{"formula": "monoclinic Hg2AsCl2", "sg": "C2/m, #12", "xc": "r2SCAN and r2SCAN+rVV10", "highest polar longitudinal frequency [cm-1]": 288}
{"formula": "trigonal Sn2Se3", "sg": "P-3m1, #164", "xc": "r2SCAN", "plasma energy (a) [eV]": 2.8, "plasma energy (c) [eV]": 2.1}